DFT results

* a-Al2O3 slab with 7.2 surface OH per nm², MoCl5 adsorbed on a full inhibitor layer of 1-octanethiol (bound by OctSH + OH* → C8H17S* + H2O; 4.5 per nm²), 1.11 nm² supercell: r2SCAN+rVV10 (remark: one patch of a glass that a learned potential made; the slab has a lower form) shortest distance from the molecule's Cl to an inhibitor's H 2.74 Å, height of the precursor's Mo above the undisturbed layer's top heavy atom -0.2 Å, net Bader charge of the adsorbed molecule -0.17 e
* bare Cu(111), HfCl4 adsorbed on a full inhibitor layer of 1-octanethiol (bound by OctSH → C8H17S* + ½ H2; 6.1 per nm²), less one molecule per cell,, 1.48 nm² cell: r2SCAN+rVV10 shortest distance from the molecule's Cl to an inhibitor's H 2.90 Å, height of the precursor's Hf above the undisturbed layer's top heavy atom 1.6 Å, net Bader charge of the adsorbed molecule 0.01 e
* bare Mo(110) slab, MoCl5 adsorbed on a full inhibitor layer of pyridine (bound by pyridine → C5H4N* + ½ H2; 4.6 per nm²), 1.54 nm² supercell: r2SCAN+rVV10 (remark: the adsorbed precursor is ionized, so this holds only at about one per cell) shortest distance from the molecule's Cl to an inhibitor's H 2.54 Å, height of the precursor's Mo above the undisturbed layer's top heavy atom 2.6 Å, net Bader charge of the adsorbed molecule -0.90 e